Calculated properties

F impurity at the coincidence-matched Cu(111)/bilayer-graphene heterointerface, one solute atom per 0.66 nm², matched at 12:13 surface cells, rotated by 16.1°, graphene strained by -1.5% and -1.5%
functional: rev-vdW-DF2
remark: not checked against measurements; an idealized interface, with no sites tried inside the graphene
solute binding energy at the most stable site relative to a substitutional site in bulk Cu, negative if bound: -1.83 eV

hydroxylated α-phase Al₂O₃(0001) at 15.3 bridging OH per nm², reaction O-H* + O-Al(OH)2* → (O)2Al(OH)* + H2O (condensation; following O-H* + AlMe3 → O-AlMe2* + CH4 and then O-AlMe2* + H2O → O-AlMe(OH)* + CH4 and then O-AlMe(OH)* + H2O → O-Al(OH)2* + CH4; the grafted Al is bonded to one O and one OH of the surface), 1.37 nm² cell
functional: r2SCAN+rVV10
remark: not checked against measurements; the path ends above the lowest product, and the step's own rise may be far lower
overall activation energy (maximum energy increase from any state to any later state, including desorption): 1.03 eV

Si/C co-doped Al₀.₇₅Sc₀.₂₅N (8.33% Si on metal sites, 8.33% C on anion sites) constrained to the flat-layered hexagonal geometry, stress-free, one quasi-random Al32Sc12Si4C4N44 cell
functional: r2SCAN+rVV10
remark: not checked against measurements
a-axis lattice constant: 3.379 angstrom
cell parameter c: 4.299 angstrom

wurtzite aluminum nitride, Ge–S complex (GeAl–SN), charge -2
functional: r2SCAN
q_Bader(N) for one atom 2.5 Å from the defect center: -2.23 e
q_Bader(Al) for one atom 2.7 Å from the defect center: 2.38 e
q_Bader(N) for one atom 2.8 Å from the defect center: -2.32 e
q_Bader(N) for one atom 2.9 Å from the defect center: -2.36 e
q_Bader(Al) for one atom 2.9 Å from the defect center: 2.40 e
⟨q_Bader⟩ over 2 Al atoms at 3.0 Å from the defect centre: 2.39 e

Mg monomer on Rh(111)
functional: transition-state theory on r2SCAN+rVV10 with PBEsol's prefactor
remark: this method missed its lab check on barriers; the slab's magnetism may be an artefact; only a scale, as the barrier is under 3 kT
surface-diffusion hop rate per path, lowest-barrier direction, 100 °C: 1.8e+11 s⁻¹
surface-diffusion hop rate per path, lowest-barrier direction, 250 °C: 3.9e+11 s⁻¹
surface-diffusion hop rate per path, lowest-barrier direction, 400 °C: 6e+11 s⁻¹

wurtzite gallium nitride, Ca–Fe complex (CaGa–FeGa), charge 0, spin 2, about Cs symmetry, nucleus: Ga with 4 N at 1.93 to 1.98 Å, 3.13 Å from the atom with the most spin, mean of 2 alike
functional: HSE06
remark: the isotropic part lacks core polarization
⁶⁹Ga principal hyperfine coupling constant (smallest in magnitude): 9.47 MHz
gallium-69 hyperfine parameter along the principal axis of second-strongest coupling: 10.0 MHz
largest-magnitude principal value of the ⁶⁹Ga hyperfine tensor: 11.9 MHz

polar orthorhombic ZrO₂ (S.G. 29, Pca21), 1.56% O site vacancies, uncompensated, clamped to the polar phase's (001) plane at 0% biaxial strain, in its own lowest orientation, Zr32O63 cell
functional: r2SCAN
remark: not checked against measurements
shortest lattice parameter of the pseudocubic cell: 5.073 angstrom
pseudocubic lattice parameter b_pc, with a_pc ≤ b_pc ≤ c_pc: 5.089 angstrom
long-axis lattice parameter of the pseudocubic cell: 5.284 angstrom

CH3OH adsorbed on Si-terminated ZrSi2(021) (axes c < a < b)
functional: optB88-vdW//rev-vdW-DF2
remark: the same calculation in rev-vdW-DF2 missed its lab check on binding energies
Gibbs free energy change on adsorption (harmonic) at 200 °C and 10 Pa: 0.41 eV
Gibbs free energy change on adsorption (harmonic) at 300 °C and 10 Pa: 0.65 eV
Gibbs free energy change on adsorption (harmonic) at 400 °C and 10 Pa: 0.88 eV

reaction Co(CO)₄* → Co(CO)₃* + CO* on the Co/Si termination of CoSi(100) precovered by H at 12.8 per nm², 1.17 nm² cell
functional: harmonic transition-state theory on rev-vdW-DF2
remark: this method missed its lab check on clean surfaces' barriers; may be too fast, as any rise to the separated fragments isn't counted; further bonds break past the saddle
log10 of the reactive sticking coefficient at 300 °C, neglecting site blocking by the layer: 0.0

diamond-cubic germanium [Fd3̄m], substitutional Pt impurity (PtGe), at the measured lattice, charge 0, atom: Ge with 1 Pt at 2.39 Å and 3 Ge at 2.44 to 2.49 Å, 2.4 Å from the defect
functional: r2SCAN
remark: the ground state's spin is unsure
Ge Bader charge q (ground state): 0.24 e
Bader charge difference Δq of Ge (defective minus pristine crystal): 0.24 e

InAlP₂:Cd (P-4m2, [Cd] = 6.8×10²⁰ cm⁻³, 6.25% of Al sites), ordered alloy, periodic array of neutral dopants, at the undoped r2SCAN lattice, no spin-orbit coupling
functional: HSE06 on r2SCAN geometries
remark: not checked against measurements
folding-corrected band slope dE/dk at the Fermi surface relative to the undoped band's: 0.96
unfolded spectral weight at the Fermi level: 74 %
projection of the band onto Cd atoms at the Fermi surface: 3.9 %
pre-doping band weight on the replaced atom at E_F: 0.4 %

amorphous Si₃N₄ surface terminated with 4.3 NH₂ and 4.3 NH per nm², etch step (*N)2Si(OH)2 + H2O(g) + H2O(g) → (*N)Si(OH)3 + *NH + H2O(g) (H2O breaking the Si-N back bond, with a second H2O as the proton's relay; once the site has reacted with 1 H2O), at the Si that starts bonded to O at 1.63, O at 1.66, N at 1.75 and N at 1.79 Å, whose 1.75 Å bond breaks, 1.16 nm² cell
functional: transition-state theory on rev-vdW-DF2//r2SCAN+rVV10
remark: r2SCAN+rVV10 missed its lab check on barriers; its edge-sharing tetrahedra may be unusually reactive; one patch of a glass that a learned potential made; one site of one small amorphous model; the surface is metastable, as it has a lower form
log₁₀[k(25 °C)/s⁻¹] for reaction from the adsorbed complex: -16.5
log₁₀[k(250 °C)/s⁻¹] for reaction from the adsorbed complex: -4.6
log₁₀[k(600 °C)/s⁻¹] for reaction from the adsorbed complex: 1.8

Ir(acac)(CO)₂* → Ir(acac)(CO)* + CO* on the Ir(100) surface, acac: acetylacetonate
functional: harmonic transition-state theory on RPBE//rev-vdW-DF2
remark: the barrier may be too low, as DFT didn't follow the whole path; it probably has a faster way to split
log10 k_f(200 °C) in s⁻¹: 13.0
log10 k_f(300 °C) in s⁻¹: 13.1
log10 k_f(400 °C) in s⁻¹: 13.1
log10 of the backward rate constant in site⁻¹ s⁻¹ at 300 °C and unit coverages: 6.6
common logarithm of the reaction probability per molecule striking the surface from the gas at 300 °C: 0.0

baddeleyite-type hafnium oxide, Zr–Cu complex (Zr(Hf)–Cuᵢ), charge 0, spin 1/2, about C1 symmetry, nucleus: Zr with 7 O at 2.10 to 2.32 Å and 1 Cu at 2.55 Å, part of the defect and with the most spin
functional: HSE06
remark: not checked against measurements; this charge is never the stable one
⁹¹Zr nuclear quadrupole coupling constant (NQCC): 15.9 MHz
nuclear quadrupole coupling asymmetry η: 0.39

polar orthorhombic (Pca21) HfO₂ with N on 1.56% of the anion sites and H on 1.56% of the anion sites, stress-free, Hf32O62NH cell, single domain, axis 1 the long one and 3 along the polarization as counted from fluorite
functional: PBEsol
remark: not checked against measurements
stiffness coefficient C11: 396 GPa
stiffness coefficient C22: 396 GPa
stiffness coefficient C33: 393 GPa
stiffness coefficient C23: 133 GPa
stiffness coefficient C13: 121 GPa
stiffness coefficient C12: 154 GPa

CN* on Al/Cu-terminated θ-CuAl₂(101)
functional: rev-vdW-DF2
net Bader charge of the adsorbate: -0.89 e
work function change upon adsorption at one adsorbate per 1.41 nm²: 0.13 eV
upper end of the adsorbate's harmonic vibrational spectrum: 1935 cm⁻¹